DFT results

| Formula | Symmetry | Functional | Result |
|---|---|---|---|
| TiCo5Al4 | P4/mmm | DFT-PBEsol | total magnetic moment per atom 0.03 Bohr magnetons per atom |
| Pt₄Cu₅Al₃ | P3m1, #156 | DFT (LDA) | computed band-gap energy 0.00 eV |